Simulation summary

Calculations on TiNi₄As₂ (P4₂/mnm, No. 136) with DFT (LDA) yield an electronic DOS in a window of about ±0.4 eV centered on the Fermi energy of 0.802 states/eV per atom.